Simulation summary

r2SCAN run on VMnRu4Si2 in R-3m finished: μ0M = 0.44 T, spin polarisation at the Fermi level = 68 %
r2SCAN run on La2Fe2O5S2 in C2/m finished: electron effective mass at 8° from the c axis = 0.47 m_0, electron effective mass along the b axis = 1.7 m_0, conduction-band effective mass 8° off the bc-plane normal = 2.9 m_0
r2SCAN run on tetragonal TiV in No. 129 finished: electric field gradient Vzz at Ti = 1.59 ×10²¹ V/m², asymmetry parameter of the electric field gradient at Ti = 0.73, Ti quadrupolar coupling magnitude = 9.52 MHz, highest zero-field quadrupole resonance frequency of the Ti nuclei = 1.92 MHz, electric field gradient Vzz at V = 0.70 ×10²¹ V/m², asymmetry parameter of the electric field gradient at V = 0.71
r2SCAN + spin-orbit coupling run on monoclinic BiSb3Te3S3 in No. 8 finished: electronic band gap at the r2SCAN+SOC level = 0.12 eV
r2SCAN+rVV10 run on orthorhombic NiHfTe2 in No. 64 finished: Hf quadrupolar coupling magnitude = 1693 MHz, highest zero-field quadrupole resonance frequency of the Hf nuclei = 358 MHz
r2SCAN run on monoclinic CuZn2SeO6 in No. 15 finished: mh at 3° to [001] = 23 m_0
r2SCAN+rVV10 run on Li2CeBr6 in P-31m finished: mean net atomic charge of Li from Bader analysis = 0.91 e, mean net atomic charge of Ce from Bader analysis = 2.05 e, mean net atomic charge of Br from Bader analysis = -0.64 e
r2SCAN+U run on Bi3CoO7 in Ama2 finished: electron m* (∥ c) = 1.1 m_0, electron effective mass along the b axis = 2.1 m_0, electron effective mass along [100] = 2.2 m_0